LDA run on Y3Sc3AsS5 (space group Cm) (remark: doubtful: it includes the strain energy of another functional's geometry) finished: formation energy = -2.06 eV per atom
r2SCAN run on Ca2SF2 (space group P-3m1) finished: formation energy = -3.50 eV per atom
PBEsol run on Ta5Nb3N6 (space group C2/m) finished: formation energy = -1.13 eV per atom
r2SCAN run on CdHgZn2S3Se (space group Cm) finished: formation energy = -0.72 eV per atom
TPSS run on BaSrSnBiO6 (space group F-43m) finished: formation energy = -2.03 eV per atom
r2SCAN run on Ti5Co7 (space group P-3m1) (remark: doubtful) finished: formation energy = -0.23 eV per atom
SCAN run on BePb3S4 (space group P-43m) finished: formation energy = -0.47 eV per atom
PBEsol run on Pt2NiCu2Al7 (space group Cm) finished: formation energy = -0.45 eV per atom
PET-OMat-S (machine-learned potential) run on Al12CoNi2 (space group C2/m) finished: formation energy = -0.21 eV per atom
WC run on VWMoGe6 (space group Fmm2) (remark: doubtful: it includes the strain energy of another functional's geometry) finished: formation energy = -0.16 eV per atom
r2SCAN+rVV10 run on TiSn2S6 (space group R-3) (remark: doubtful: it includes the strain energy of another functional's geometry) finished: formation energy = -0.84 eV per atom
PBEsol run on V5Al3 (space group I-4m2) finished: formation energy = -0.15 eV per atom